Calculated properties

tetragonal Cu1 O1 P1 Th1 in No. 129 was studied in r²SCAN, from the Fermi surface, where its average plasma frequency equals 0.75 eV.